DFT results

We ran r2SCAN+rVV10 on a free-standing (110) film of 8 cation layers cut from monoclinic (P21/c) ZrO2 (with 1 × (O replaced by 2 Cl) on each face per 39 Å² cell) (remark: the same calculation in HSE06 missed its lab check; the k-mesh can miss a band edge) and found that its ionisation energy (from the bulk band edge, mean of both faces) is 8.80 eV.
When a free-standing (011) film of 8 cation layers cut from non-polar orthorhombic (Pbcn) Hf0.5Zr0.5O2 (indexed on a 4.9 × 5.7 × 5.2 Å cell, Hf and Zr in alternate planes, bare) is calculated with r2SCAN+rVV10 (remark: the same calculation in HSE06 missed its lab check; the k-mesh can miss a band edge), the ionisation energy (from the bulk band edge, face with the higher vacuum level) is 8.00 eV and the ionisation energy (from the bulk band edge, face with the lower vacuum level) is 7.72 eV.
When a Pca2_1 HfO2 (010) slab in vacuum (6 cation layers) (c as the polar axis, uptake of 2 HCl per surface in a 26 Å² cell) is calculated with HSE06 on r2SCAN+rVV10 geometries (remark: this method missed its lab check; sensitive to the arrangement of H; the k-mesh can miss a band edge), the ionisation energy (from the bulk band edge, mean of both faces) is 9.55 eV.